Simulation summary

According to rVV10, Hf2ZrV2Se10 (C2/m, #12) has a density of states within about 0.4 eV of the Fermi energy of 0.503 states/eV per atom, a spin polarisation near the Fermi level of 67.45 % and a largest single-site spin moment (m_max) of 1.267 Bohr magnetons.

At the r2SCAN meta-GGA level, MnAu5Ni6 (Pmm2, #25) shows a density of states within about 0.4 eV of the Fermi energy of 0.940 states/eV per atom, a spin polarisation near the Fermi level of -56.53 % and a largest single-site spin moment (m_max) of 3.741 Bohr magnetons.

According to DFT (PBEsol), a Zn(Cd) center in TlCdZrF7 (Cmcm, #63) (1 in every 4 substituted) has a substitution energy E_sub of -0.14 eV.

At the mBEEF level, the Cd2SnSiAs4 (100) surface (I-4, #82) (14.9 Å thick film) shows an ionization potential of 5.08 eV.

According to DFT (PBEsol), Ag substituting for Ta in AlB2-type TaB2 (P6/mmm) (1 in 24) (remark: doubtful) has a substitution energy E_sub of 4.22 eV.

According to HSE06 hybrid DFT, the BaRu2O6 (100) surface (Pbam, #55) (9.0 Å thick film) has a density of states within about 0.2 eV of the Fermi energy of 0.220 states/eV per atom.

According to r2SCAN meta-GGA, the CrIr2Rh (100) surface (I4/mmm, #139) (7.5 Å thick film) has a density of states within about 0.2 eV of the Fermi energy of 1.181 states/eV per atom, a spin polarisation near the Fermi level of 15.63 % and a largest single-site spin moment (m_max) of 3.127 Bohr magnetons.

According to EAM (force field), the Co2PtNi2 (110) surface (I4/mmm, #139) (7.3 Å thick film) has an E_surf of 2.23 J m-2.

At the HSE06 hybrid DFT level, a neutral Fe vacancy (site 2 of 2) in HfFe6Zn6 (C2/m) (26-atom cell) shows a density of states within about 0.4 eV of the Fermi energy of 0.374 states/eV per atom, a spin polarisation near the Fermi level of -8.29 %, a total magnetic moment per cell of 28.8 Bohr magnetons and a largest single-site spin moment (m_max) of 3.105 Bohr magnetons.

At the vdW-DF2 level, a free-standing 2D crystal of Ta4WSe10 shows a WF of 5.68 eV.

According to r2SCAN meta-GGA, K2YSbS4 (P2/m, #10) has a lattice constant a of 7.049 angstrom, a unit-cell parameter b of 4.040 angstrom and a lattice parameter c of 7.660 angstrom.

According to PET-MAD-S 1.6+D3(BJ) (machine-learned potential), RhPoBr (C2/m, #12) (remark: without LO-TO splitting) has a maximum zone-center phonon frequency (no LO-TO splitting) of 199 cm⁻¹.

At the r2SCAN meta-GGA level, a thin (11-20)-oriented layer of TiAuAl (ca. 11 Å thick, outermost aluminum exchanged for gallium) (remark: doubtful) shows a WF of 4.60 eV.

At the HSE06 hybrid DFT level, a thin (10-10)-oriented layer of AgTl2VCl6 (about 12 Å thick, orientation given in the ordered crystal's axes, with iodine in place of the outermost chlorine) shows a largest single-site spin moment (m_max) of 1.823 Bohr magnetons.

At the PET-OMat-S (machine-learned potential) level, the (110) surface of YScPt2 (Fm-3m) (7.1 Å film) shows an E_surf of 0.97 J m-2.

At the r²SCAN+D3(BJ)-ATM level, a Br(I) center (site 1 of 3) in ordered Cs0.2Rb0.8I (Immm, #71) (1 in every 15 substituted) shows a calculated max. energy gap near E_F of 4.389 eV and a calculated E_gap (HOMO-LUMO) of 4.389 eV.